Compound, Case, Functional, Remark, Result
wurtzite-structure AlN containing 8.33 at.% lithium and 16.7 at.% hafnium relative to total cations, "stress-free, one quasi-random Al36Hf8Li4N48 cell, lowest unconstrained path found for polarization reversal in 48 formula units", LDA, not checked against measurements, ferroelectric switching barrier 66.6 meV per formula unit
polar orthorhombic (Pca21) Hf0.5Zr0.5O2 with Ce on 12.5% of the cation sites, "(111) film at +2% biaxial strain, one quasi-random Hf14Zr14Ce4O64 cell, uniform polarization reversal with oxygen crossing the cation planes, through Pbcm", LDA, not checked against measurements, "ferroelectric switching barrier 160.8 meV per formula unit; ΔE between final and initial polarization states, E_final − E_initial, with dopants kept on their original sites -8.2 meV per formula unit; switched charge density along c divided by two (P_s) 74.4 μC/cm2"
polar o-ZrO2 co-doped on the cation sublattice with Ba (6.25%) and Ta (12.5%), "stress-free, one quasi-random Zr26Ta4Ba2O64 cell, uniform polarization reversal with the polar and spacer layers swapping roles", r2SCAN+rVV10, not checked against measurements, "ferroelectric switching barrier 38.7 meV per formula unit; ΔE between final and initial polarization states, E_final − E_initial, with dopants kept on their original sites -6.6 meV per formula unit; switched charge density along c divided by two (P_s) 48.5 μC/cm2"
"Pca2₁ Hf0.75Zr0.25O2 with 6.25% Gd on cation sites, compensated by vacancies on 1.56% of O sites", "stress-free, one quasi-random Hf23Zr7Gd2O63 cell, lowest unconstrained path found for polarization reversal in 32 formula units", r2SCAN+rVV10, not checked against measurements, ferroelectric switching barrier 47.0 meV per formula unit
wurtzite-structure AlN containing 16.7 at.% magnesium and 16.7 at.% hafnium relative to total cations, "(0001) film at -1% biaxial strain, one quasi-random Al32Mg8Hf8N48 cell, uniform polarization reversal through the layered hexagonal structure", PBEsol, not checked against measurements, "ferroelectric switching barrier 290.7 meV per formula unit; ΔE between final and initial polarization states, E_final − E_initial, with dopants kept on their original sites -5.9 meV per formula unit; switched charge density along c divided by two (P_s) 121.6 μC/cm2"
"Pca2₁ HfO2 with 6.25% Y on cation sites, compensated by vacancies on 1.56% of O sites", "(001) film at +1% biaxial strain, one quasi-random Hf30Y2O63 cell, uniform polarization reversal with oxygen crossing the cation planes, through Pbcm", PBEsol, not checked against measurements, "ferroelectric switching barrier 167.5 meV per formula unit; ΔE between final and initial polarization states, E_final − E_initial, with dopants kept on their original sites 3.2 meV per formula unit; switched charge density along c divided by two (P_s) 67.9 μC/cm2"
"Pca2₁ Hf0.5Zr0.5O2 with 3.12% Zn on cation sites, compensated by vacancies on 1.56% of O sites", "(111) film at +2% biaxial strain, one quasi-random Zr16Hf15ZnO63 cell, uniform polarization reversal with oxygen crossing the cation planes, through Pbcm", PBEsol, not checked against measurements, "ferroelectric switching barrier 152.6 meV per formula unit; ΔE between final and initial polarization states, E_final − E_initial, with dopants kept on their original sites -2.3 meV per formula unit; switched charge density along c divided by two (P_s) 69.9 μC/cm2"
"polar orthorhombic (Pca21) ZrO2 with Al on 6.25% of the cation sites and compensating vacancies on 1.56% of the O sites, with the dopants filling adjacent cation planes in turn, normal to the polar phase's b axis", "stress-free, Zr30Al2O63 cell, uniform polarization reversal through the tetragonal structure", LDA, not checked against measurements, "ferroelectric switching barrier 7.8 meV per formula unit; ΔE between final and initial polarization states, E_final − E_initial, with dopants kept on their original sites -4.0 meV per formula unit; switched charge density along c divided by two (P_s) 40.9 μC/cm2"
"Pca2₁ Hf0.5Zr0.5O2 with 12.5% Ga on cation sites, compensated by vacancies on 3.12% of O sites", "(001) film at -2% biaxial strain, one quasi-random Hf14Zr14Ga4O62 cell, uniform polarization reversal with oxygen crossing the cation planes, through Pbcm", r2SCAN+rVV10, not checked against measurements; includes an atom's hop to another site, "ferroelectric switching barrier 115.6 meV per formula unit; ΔE between final and initial polarization states, E_final − E_initial, with dopants kept on their original sites 18.6 meV per formula unit; switched charge density along c divided by two (P_s) 75.1 μC/cm2"